Calculated properties

manganese chromium tantalum oxide MnCr2TaO8 (Cmmm), (010) slab, slab thickness = 9.6 Å | r2SCAN (remark: not the ground state) | near-Fermi-level density of states (DOS, window half-width ≈ 0.2 eV) 0.316 states/eV per atom | spin polarisation near the Fermi level 100 % | largest local spin magnetic moment μ_spin 2.878 μB
CdSb2 (P-3m1), (0001) surface, 16.4 Å film | LDA | near-Fermi-level density of states (DOS, window half-width ≈ 0.2 eV) 0.548 states/eV per atom
praseodymium manganese germanide PrMnGe (P4/nmm) | PBEsol+SOC | near-Fermi-level density of states (DOS, window half-width ≈ 0.2 eV) 2.398 states/eV per atom | largest local spin magnetic moment μ_spin 1.904 μB | largest orbital moment magnitude on any atom 1.354 μB
AlTiSiN (P63mc), (10-10) surface, 7.4 Å film | r2SCAN (remark: doubtful: the cells may differ in a second way, such as a distortion that only some of them made, so their differences needn't come from the stated change) | near-Fermi-level density of states (DOS, window half-width ≈ 0.2 eV) 0.618 states/eV per atom
Zr4HfCN4 (Imm2), (010) slab, slab thickness = 4.6 Å | PBEsol (remark: doubtful) | near-Fermi-level density of states (DOS, window half-width ≈ 0.2 eV) 0.485 states/eV per atom
chromium arsenide Cr2As (P4/nmm), (100) slab, slab thickness = 5.2 Å | MS0 (remark: doubtful) | near-Fermi-level density of states (DOS, window half-width ≈ 0.2 eV) 0.420 states/eV per atom | spin polarisation near the Fermi level 40.14 % | largest local spin magnetic moment μ_spin 3.460 μB
lanthanum palladium germanide LaPdGe2 (Cmcm), (001) slab, slab thickness = 8.8 Å | r2SCAN+D3(BJ) | near-Fermi-level density of states (DOS, window half-width ≈ 0.2 eV) 0.437 states/eV per atom
TiWMoAl intermetallic (F-43m), (110) slab, slab thickness = 4.4 Å | r2SCAN+SOC | near-Fermi-level density of states (DOS, window half-width ≈ 0.2 eV) 0.976 states/eV per atom
RhCo2 intermetallic (P4/nmm), (100) slab, slab thickness = 6.5 Å | HSE06 | near-Fermi-level density of states (DOS, window half-width ≈ 0.2 eV) 0.359 states/eV per atom | spin polarisation near the Fermi level -28.12 % | largest local spin magnetic moment μ_spin 2.214 μB
Ni4Si (I4/m), (110) surface, 15.3 Å film | HSE06 | near-Fermi-level density of states (DOS, window half-width ≈ 0.2 eV) 0.486 states/eV per atom
NbTaCN (P3m1), (11-20) slab, slab thickness = 8.9 Å | PBEsol | near-Fermi-level density of states (DOS, window half-width ≈ 0.2 eV) 0.571 states/eV per atom
scandium nitride Sc2N (P63mc), (11-20) slab, slab thickness = 9.6 Å | r2SCAN+D3(BJ) | near-Fermi-level density of states (DOS, window half-width ≈ 0.2 eV) 0.901 states/eV per atom